Simulation summary

Calculations on an O atom (bonded to 1 Ga and 3 Zn; 3.88 Å from the defect) at an O vacancy (charge +2; the missing O was bonded to 1 In, 1 Ga and 1 Zn; nearest metals Zn at 1.9 Å, In at 2.2 Å, Ga at 2.5 Å, Ga at 3.2 Å and Ga at 3.3 Å) in low-density amorphous InGaZnO₄ (4.75 g/cm³) with HSE06 on r2SCAN geometries (remark: such values missed their lab check; a learned potential made the glass) yield a ¹⁷O C_Q of 2.30 MHz.